Calculated properties

When a surface Ga atom (bonded to 5 O; 4.4 Å below the adsorbate-free surface's top heavy atom) beside reacted GaCl3 (split into Cl2Ga (on O) and Cl (on Zn)) on amorphous InGaZnO4 with 6.9 OH per nm² (coverage 0.86 per nm²) is calculated with r2SCAN ΔSCF on r2SCAN+rVV10 geometries (remark: its lab check passed, but had no case like this; one small patch, and a learned potential made the glass; the surface is metastable, as it has a lower form; its calibration, in a metal, may not carry over; other products may be lower), the E_B(Ga 2p3/2) (adsorbate-free surface E_vac = 0, calibrated to one experimental line) is 1121.90 eV.